DFT results

We ran OFR2 on indium gallium phosphide (InGa5P6) (space group P3m1, No. 156) and found that its calculated band gap is 1.02 eV.
We ran HSE06 hybrid DFT on osmium nitride (Os2N) (space group P63/mmc, No. 194) and found that its calculated band gap is 0.00 eV.
When vanadium chromium boride (VCr3B8) (space group P6/mmm, No. 191) is calculated with HSE06 hybrid DFT, the calculated band gap is 0.00 eV.
When RbCs4F5 (space group C2/m) is calculated with GW (G0W0@PBE), the calculated band gap is 8.24 eV.